First-principles data

crystal; symmetry; system; theory; remark; result
Bi2O3; Fd-3m; -; rev-vdW-DF2; -; directionally averaged hole effective mass (harmonic mean) 3.131 mₑ
NaAuBr₂; R3̄m, No. 166; at 2 GPa; GLLB-SC; doubtful; directionally averaged hole effective mass (harmonic mean) 1.031 mₑ
Pb₃CdS₄; R3̄m, No. 166; +1% biaxial strain in the (0001) plane; LDA; -; "directionally averaged hole effective mass (harmonic mean) 0.230 mₑ; elastic strain energy 1.417 meV/atom; mean in-plane stress σ∥ (positive = tensile) 0.970 GPa"
PbSrTi2O6; P4mm; -; r²SCAN; doubtful; directionally averaged hole effective mass (harmonic mean) 1.552 mₑ
Na₃PS₂Se₂; P2₁, No. 4; -; GGA-PBE; -; directionally averaged hole effective mass (harmonic mean) 0.849 mₑ
HfSi₂N₄; R3m, No. 160; -; LDA; doubtful; directionally averaged hole effective mass (harmonic mean) 1.142 mₑ
SnGeSi2O8; Imm2; -; GGA-PBE; -; directionally averaged hole effective mass (harmonic mean) 1.346 mₑ
CdSn3O4; P4mm; -; LDA; doubtful; directionally averaged hole effective mass (harmonic mean) 0.903 mₑ
Pt4SeS7; -; sheet, +1% biaxial strain in its plane; GFN1-xTB (tight binding); -; "directionally averaged hole effective mass (harmonic mean) 1.728 mₑ; elastic strain energy 1.823 meV/atom; mean normal membrane stress (tension positive) 0.758 N/m"
InGaAlN3; P3m1; +2.4% uniaxial strain along [11-20]; GGA-PBEsol; -; "directionally averaged hole effective mass (harmonic mean) 0.542 mₑ; elastic strain energy 4.771 meV/atom; uniaxial stress (tension positive) 5.188 GPa"
NaCuO; I4/mmm; +2% biaxial strain in the (001) plane; GGA-PBEsol; -; "directionally averaged hole effective mass (harmonic mean) 3.709 mₑ; elastic strain energy 4.054 meV/atom; mean in-plane stress σ∥ (positive = tensile) 2.237 GPa"
Pb₂HfTiO₆; P4/mmm, No. 123; at 9 GPa; r²SCAN; -; directionally averaged hole effective mass (harmonic mean) 0.440 mₑ